## ordered Zn<sub>0.25</sub>Cd<sub>0.75</sub>Te (space group No. 38)
HSE06 results
remark: doubtful: it includes the strain energy of another functional's geometry
energy of mixing from ZnTe and CdTe in the P42/mnm structure: 9.822 meV/atom